Simulation summary

When H2 adsorbed on α-cristobalite SiO2(101) with 2.4 OSiMe3 and 2.4 OH per nm² (coverage 0.61 per nm², intact) is calculated with r2SCAN+rVV10 (remark: one of several forms of this termination), the d_min(H_ads···O_surf), nonbonded is 2.57 Å and the largest Δd(H-H) on adsorption is 0.005 Å.